Relaxed structures from a DFT study of these cases:
- tetrakis(ethylmethylamido)hafnium adsorbed on bare cubic TaN(100), distorted
- the reaction Hf(NEtMe)4 → Hf(NEtMe)3* + NEtMe* (Hf(NEtMe)4 = tetrakis(ethylmethylamido)hafnium) on bare cubic TaN(100), distorted
- the reaction Hf(NEtMe)4 → C12H31HfN4* + H* (by C-H scission, with the H going to the surface's N; Hf(NEtMe)4 = tetrakis(ethylmethylamido)hafnium) on bare cubic TaN(100), distorted
- the reaction Hf(NEtMe)4 → C12H31HfN4* + H* (by C-H scission, on the surface's metal atoms; Hf(NEtMe)4 = tetrakis(ethylmethylamido)hafnium) on bare cubic TaN(100), distorted

They can include metastable forms and reference structures, such as a clean host or a free molecule. Learned potentials proposed many of the starting structures, and made any amorphous part.

A slab (C12H32HfN52Ta48), relaxed in r2SCAN+rVV10 with the first 32 atoms held:
145
Lattice="12.4087 0 0 0 12.4087 0 0 0 27.5" pbc="T T F"
N 0 0 6
N 3.102 0 6
N 6.204 0 6
N 9.306 0 6
Ta 1.551 1.551 6
Ta 4.653 1.551 6
Ta 7.755 1.551 6
Ta 10.858 1.551 6
N 0 3.102 6
N 3.102 3.102 6
N 6.204 3.102 6
N 9.306 3.102 6
Ta 1.551 4.653 6
Ta 4.653 4.653 6
Ta 7.755 4.653 6
Ta 10.858 4.653 6
N 0 6.204 6
N 3.102 6.204 6
N 6.204 6.204 6
N 9.306 6.204 6
Ta 1.551 7.755 6
Ta 4.653 7.755 6
Ta 7.755 7.755 6
Ta 10.858 7.755 6
N 0 9.306 6
N 3.102 9.306 6
N 6.204 9.306 6
N 9.306 9.306 6
Ta 1.551 10.858 6
Ta 4.653 10.858 6
Ta 7.755 10.858 6
Ta 10.858 10.858 6
N 7.682 7.828 8.045
N 4.622 1.396 8.104
N 10.826 1.393 8.116
N 1.537 1.745 8.08
N 7.803 1.745 8.128
Ta 3.289 3.127 8.144
Ta 9.45 3.174 8.139
N 1.545 4.465 8.137
N 7.727 4.584 8.061
N 10.883 4.886 8.077
Ta 2.906 6.174 8.114
N 10.885 7.581 8.111
N 1.623 7.949 8.082
Ta 9.407 9.233 8.148
Ta 3.345 9.301 8.142
N 1.623 10.693 8.097
N 7.757 10.661 8.124
N 10.82 10.99 8.145
N 4.626 11.051 8.1
Ta 9.141 12.39 8.105
Ta 2.925 0.025 8.183
Ta 6.303 0.011 8.213
Ta 6.057 3.133 8.152
Ta 12.277 3.14 8.232
N 4.625 4.797 8.23
Ta 0.185 6.213 8.161
N 4.623 7.576 8.185
Ta 6.035 9.267 8.157
Ta 12.336 9.311 8.203
Ta 0.15 12.4 8.216
Ta 9.15 6.231 8.307
Ta 6.225 6.195 8.478
Ta 4.77 1.434 10.213
Ta 7.639 1.421 10.221
Ta 1.512 1.464 10.183
Ta 10.952 1.593 10.195
Ta 10.932 4.567 10.187
N 2.977 6.228 10.213
Ta 1.453 7.846 10.176
Ta 11.008 7.851 10.213
Ta 10.996 10.748 10.245
Ta 1.447 10.786 10.22
Ta 4.759 10.982 10.212
Ta 7.632 10.982 10.217
N 3.15 3.093 10.291
Ta 7.872 7.786 10.327
N 3.147 9.305 10.326
N 6.205 3.049 10.407
N 9.355 2.97 10.374
Ta 7.839 4.624 10.362
Ta 4.813 7.645 10.435
N 6.207 9.35 10.413
N 9.372 9.417 10.396
N 9.308 12.401 10.355
Ta 1.504 4.628 10.453
Ta 4.851 4.789 10.493
N 9.481 6.224 10.452
N 12.407 6.211 10.469
N 3.064 12.373 10.483
N 0.047 3.035 10.596
N 12.375 12.391 10.592
N 0.041 9.313 10.919
N 6.203 0 10.96
N 4.945 6.247 11.871
N 1.707 4.72 12.453
H 10.064 5.03 12.538
H 2.288 2.724 12.643
N 8.072 4.383 12.615
N 7.975 8.007 12.615
H 7.711 2.282 12.734
Hf 6.778 6.177 12.721
H 1.163 6.734 12.742
H 10.01 8.569 12.712
H 6.38 9.386 12.742
H 9.861 3.3 12.827
H 7.992 10.129 12.791
H 6.274 3.3 12.924
H 9.69 6.856 12.936
C 9.466 4.29 13.093
C 7.392 9.254 13.116
C 7.339 3.238 13.16
C 1.809 5.966 13.189
H 2.842 6.341 13.199
C 9.327 7.85 13.2
C 1.985 3.561 13.287
H 12.356 2.889 13.505
H 2.856 3.772 13.928
C 0.802 3.126 14.143
H 5.265 7.774 14.095
H 7.448 3.162 14.245
H 1.469 5.848 14.226
H 7.361 9.279 14.208
C 9.683 4.533 14.581
H 1.054 2.239 14.729
N 6.294 6.035 14.737
C 9.435 8.053 14.709
H 0.506 3.913 14.839
H 10.749 4.668 14.774
H 9.157 5.427 14.915
C 5.381 7.141 14.987
H 9.391 9.106 14.987
H 10.394 7.662 15.054
H 9.348 3.691 15.187
H 4.364 6.815 15.242
H 8.636 7.522 15.235
H 5.059 3.601 15.253
H 7.292 4.553 15.799
H 5.744 7.796 15.795
C 6.4 5.174 15.896
C 5.19 4.264 16.111
H 4.27 4.838 16.233
H 6.554 5.785 16.802
H 5.32 3.65 17.005

A slab (C12H32HfN52Ta48), relaxed in r2SCAN+rVV10 with the first 32 atoms held:
145
Lattice="12.4087 0 0 0 12.4087 0 0 0 27.5" pbc="T T F"
N 0 0 6
N 3.102 0 6
N 6.204 0 6
N 9.306 0 6
Ta 1.551 1.551 6
Ta 4.653 1.551 6
Ta 7.755 1.551 6
Ta 10.858 1.551 6
N 0 3.102 6
N 3.102 3.102 6
N 6.204 3.102 6
N 9.306 3.102 6
Ta 1.551 4.653 6
Ta 4.653 4.653 6
Ta 7.755 4.653 6
Ta 10.858 4.653 6
N 0 6.204 6
N 3.102 6.204 6
N 6.204 6.204 6
N 9.306 6.204 6
Ta 1.551 7.755 6
Ta 4.653 7.755 6
Ta 7.755 7.755 6
Ta 10.858 7.755 6
N 0 9.306 6
N 3.102 9.306 6
N 6.204 9.306 6
N 9.306 9.306 6
Ta 1.551 10.858 6
Ta 4.653 10.858 6
Ta 7.755 10.858 6
Ta 10.858 10.858 6
N 10.679 1.533 8.108
N 1.721 1.596 8.149
N 4.485 1.554 8.127
N 7.935 1.578 8.125
N 1.411 4.586 8.111
N 7.604 4.625 8.056
N 10.998 4.662 8.063
N 10.681 7.716 8.13
N 1.721 7.809 8.116
N 4.481 7.779 8.062
Ta 3.103 9.524 8.127
N 1.38 10.808 8.108
N 4.838 10.811 8.098
N 7.594 10.79 8.095
N 11.007 10.839 8.111
Ta 0.009 0.078 8.219
Ta 6.217 0.079 8.203
Ta 6.203 2.963 8.156
Ta 12.367 2.959 8.161
Ta 3.154 3.276 8.16
Ta 9.334 3.276 8.159
N 4.819 4.639 8.183
Ta 3.122 6.055 8.157
Ta 12.393 6.258 8.226
N 7.933 7.739 8.191
Ta 6.245 9.08 8.151
Ta 12.376 9.151 8.179
Ta 9.311 9.453 8.164
Ta 3.104 12.28 8.188
Ta 9.297 12.271 8.183
Ta 9.275 6.06 8.306
Ta 6.222 6.269 8.292
Ta 1.467 1.421 10.245
Ta 4.788 1.441 10.221
Ta 7.702 1.389 10.22
Ta 10.997 1.419 10.231
Ta 1.454 4.789 10.209
Ta 1.464 7.692 10.204
Ta 10.963 7.678 10.238
Ta 4.659 7.786 10.234
Ta 10.991 10.942 10.234
Ta 1.47 10.967 10.225
Ta 4.737 11.023 10.208
Ta 7.664 10.962 10.207
N 9.421 2.972 10.271
N 3.11 3.163 10.251
Ta 7.869 4.573 10.321
N 3.08 9.347 10.303
N 9.301 9.272 10.28
N 0.054 3.067 10.448
N 6.226 3.07 10.366
Ta 10.92 4.688 10.423
N 3.086 6.236 10.438
N 6.202 9.353 10.364
N 3.104 0.039 10.542
Ta 4.853 4.869 10.478
N 9.375 6.245 10.536
Ta 7.651 7.57 10.497
N 0.025 9.306 10.521
N 9.345 12.387 10.526
N 0.018 12.395 10.954
N 6.22 12.394 10.957
N 0.074 6.295 11.214
N 5.692 6.775 11.515
H 0.105 6.334 12.243
H 5.173 2.499 12.519
H 8.817 2.187 12.597
H 7.034 2.323 12.625
N 8.067 4.169 12.553
C 10.624 4.385 12.619
N 4.736 4.543 12.692
H 9.95 7.44 12.657
N 7.889 7.846 12.702
H 10.818 3.322 12.831
H 9.544 9.14 12.844
H 3.495 2.858 12.898
H 6.009 8.804 12.908
H 7.39 9.909 12.917
C 7.965 2.774 12.971
H 2.664 4.956 12.968
Hf 6.704 5.811 12.967
H 3.717 6.38 13.011
C 4.531 3.151 13.127
C 9.264 4.754 13.211
H 11.376 4.92 13.22
H 9.164 5.845 13.159
C 9.262 8.128 13.169
C 7.037 8.915 13.248
C 3.65 5.331 13.301
H 7.98 2.679 14.066
H 9.224 4.487 14.279
H 7.046 8.914 14.34
H 3.674 5.27 14.392
C 4.825 2.855 14.591
C 9.499 8.006 14.672
H 4.658 1.793 14.785
H 5.858 3.088 14.845
H 5.008 7.625 14.822
H 10.57 8.082 14.874
N 6.393 6.081 15.006
H 9.138 7.054 15.063
H 9.007 8.805 15.228
H 4.179 3.42 15.264
H 7.567 4.413 15.526
C 5.444 7.003 15.611
C 7.001 5.221 15.999
H 4.604 6.438 16.054
H 6.907 8.433 16.361
H 6.245 4.746 16.645
H 7.703 5.753 16.657
C 6.016 7.905 16.705
H 5.272 8.646 17.005
H 6.289 7.334 17.593

A slab (C12H32HfN52Ta48), relaxed in r2SCAN+rVV10 with the first 32 atoms held:
145
Lattice="12.4087 0 0 0 12.4087 0 0 0 27.5" pbc="T T F"
N 0 0 6
N 3.102 0 6
N 6.204 0 6
N 9.306 0 6
Ta 1.551 1.551 6
Ta 4.653 1.551 6
Ta 7.755 1.551 6
Ta 10.858 1.551 6
N 0 3.102 6
N 3.102 3.102 6
N 6.204 3.102 6
N 9.306 3.102 6
Ta 1.551 4.653 6
Ta 4.653 4.653 6
Ta 7.755 4.653 6
Ta 10.858 4.653 6
N 0 6.204 6
N 3.102 6.204 6
N 6.204 6.204 6
N 9.306 6.204 6
Ta 1.551 7.755 6
Ta 4.653 7.755 6
Ta 7.755 7.755 6
Ta 10.858 7.755 6
N 0 9.306 6
N 3.102 9.306 6
N 6.204 9.306 6
N 9.306 9.306 6
Ta 1.551 10.858 6
Ta 4.653 10.858 6
Ta 7.755 10.858 6
Ta 10.858 10.858 6
N 4.608 1.357 8.11
N 10.849 1.374 8.138
N 1.573 1.709 8.106
N 7.759 1.735 8.146
Ta 3.314 3.078 8.128
Ta 9.428 3.119 8.108
N 1.616 4.444 8.098
N 7.775 4.613 8.139
N 4.61 4.825 8.073
N 10.849 4.835 8.124
Ta 2.921 6.223 8.147
N 10.999 7.61 8.057
N 7.617 7.848 8.059
N 1.542 7.947 8.108
Ta 9.402 9.159 8.143
N 1.548 10.651 8.093
N 7.772 10.675 8.099
N 10.813 10.921 8.07
N 4.587 11.044 8.097
Ta 9.162 12.406 8.114
Ta 6.286 0.004 8.217
Ta 6.061 3.139 8.185
Ta 12.319 3.103 8.217
Ta 0.182 6.196 8.22
Ta 9.241 6.341 8.179
N 4.615 7.596 8.216
Ta 3.298 9.287 8.154
Ta 6.005 9.289 8.159
Ta 0.13 12.364 8.205
Ta 2.875 12.384 8.158
Ta 6.232 6.201 8.404
Ta 12.278 9.306 8.374
Ta 4.758 1.418 10.214
Ta 7.606 1.439 10.237
Ta 1.404 1.635 10.216
Ta 10.952 1.68 10.222
Ta 10.956 4.546 10.212
Ta 1.405 4.579 10.215
Ta 1.455 7.759 10.217
Ta 1.453 10.836 10.209
Ta 4.77 10.964 10.204
Ta 7.64 11.002 10.205
N 3.091 3.062 10.327
N 9.292 3.116 10.314
Ta 4.66 4.657 10.28
N 9.361 6.116 10.335
Ta 7.828 7.767 10.323
N 3.124 9.308 10.295
N 9.281 9.473 10.283
N 3.038 0.008 10.394
N 9.293 0.051 10.351
N 3.045 6.187 10.357
Ta 10.829 7.799 10.401
N 6.211 9.347 10.401
Ta 10.933 10.811 10.411
N 12.368 0.035 10.522
N 6.207 3.05 10.482
Ta 7.614 4.808 10.518
N 12.358 6.193 10.56
Ta 4.92 7.577 10.552
N 0.04 9.279 10.711
N 0.01 3.105 10.903
N 6.189 -0.001 10.955
N 5.665 5.642 11.582
H 10.85 10.848 12.201
H 8.365 10.084 12.449
H 9.963 5.016 12.485
C 9.995 7.859 12.496
N 8.485 7.972 12.492
H 5.267 9.928 12.607
N 7.908 4.652 12.696
H 9.628 2.443 12.753
N 4.759 7.895 12.759
H 3.551 9.618 12.847
H 2.665 7.535 12.943
H 3.682 6.085 13.016
Hf 6.794 6.675 12.95
H 10.403 8.735 13.002
H 6.933 9.265 13.043
H 7.295 2.639 13.099
H 10.295 6.983 13.08
C 8.029 9.242 13.091
H 6.01 3.839 13.154
C 9.291 4.548 13.219
C 4.557 9.303 13.163
C 3.626 7.132 13.313
C 7.059 3.671 13.394
C 9.802 3.153 13.566
H 10.879 3.205 13.742
H 9.391 5.17 14.118
H 3.597 7.189 14.405
H 9.333 2.756 14.465
H 7.187 3.755 14.477
C 8.46 9.57 14.514
C 4.727 9.6 14.649
H 9.544 9.564 14.622
H 8.108 10.575 14.755
H 4.752 10.681 14.802
H 4.891 5.454 14.944
N 6.765 6.373 15.02
H 5.654 9.172 15.036
H 8.028 8.88 15.236
H 3.9 9.205 15.239
H 8.795 6.832 15.342
C 5.664 5.693 15.684
C 7.927 6.447 15.883
H 6.009 4.72 16.077
H 8.196 5.453 16.28
H 4.665 7.44 16.5
C 5.025 6.467 16.836
H 7.779 7.107 16.751
H 4.182 5.908 17.247
H 5.736 6.634 17.646
